DFT results

1. Y4SnC2Bi (No. 187): r2SCAN meta-GGA ΔH_f -0.7 eV/atom
2. LaCu10In (No. 47), Pt substitutional on Cu (site 3 of 5), 1 of 20 replaced: r2SCAN+rVV10 D(E) averaged from about 0.4 eV below to about 0.4 eV above E_F 0.393 states/eV per atom
3. CoNiSi (No. 62): PET-OMat-S (machine-learned potential) average volume per atom 11 Å³/atom
4. MgNi4P2 (No. 136), Al substitutional on Mg, 1 of 4 replaced: r2SCAN+SOC D(E) averaged from about 0.4 eV below to about 0.4 eV above E_F 0.506 states/eV per atom
5. ordered Hg0.5Zn0.5Se (No. 115), Cl substitutional on Se, 1 of 16 replaced: r2SCAN meta-GGA length of lattice vector a 4.169 Å, c-axis length 6.065 Å, mean dopant-site bond length (CN = 4) 2.823 Å, lattice volume change on a per-atom basis 1.705 %
6. MgCdSi2P4 (I-4), Zn substituting for Cd, 1 in 4: DFT (PBEsol) energy of substitution -0.2 eV
7. (100)-oriented BaGa surface (No. 139), 14.6 Å thick film: DFT-LDA work function 2.6 eV
8. LaTa4O12 (No. 229): r2SCAN meta-GGA length of lattice vector a 7.880 Å